We ran DFT-PBEsol on PtPd3Si4 (space group R3) (on the lattice of PtNi3Si4) and found that its density of states within about 0.2 eV of the Fermi level is 0.354 states/eV per atom.